Formula & Case & Functional & Remark & Relative energy of the parent bulk polymorph, referenced to bulk monoclinic P21/c [meV per cation] \\
\hline
t-HfO2 (100) slab in vacuum (P42/nmc, 8 cation layers) & planes indexed in a 3.6 Å × 3.6 Å × 5.2 Å cell, peroxide-type O adatom coverage of 3 per 37 Å² cell on each face & r2SCAN+rVV10 & not checked against measurements & 127.8 \\
free-standing (111) slab of nonpolar orthorhombic (Pbcn) Hf0.5Zr0.5O2 with 4 cation layers & indices based on a 4.9 × 5.7 × 5.2 Å unit cell, layered Hf/Zr ordering, bare surfaces & LDA on r2SCAN+rVV10 geometries & not checked against measurements & 194.4 \\
cubic-derived (Fm-3m) ZrO2 (111) film with 5 layers of metal ions and vacuum on both sides & with 4 adsorbed H2O per face in a 45 Å² surface unit cell & LDA on r2SCAN+rVV10 geometries & not checked against measurements & 94.9 \\